First-principles data

crystal  symmetry  theory  ΔH$_{f}$ [eV/atom]
monoclinic Zr$_{2}$S$_{3}$  C2/m  r²SCAN  -1.90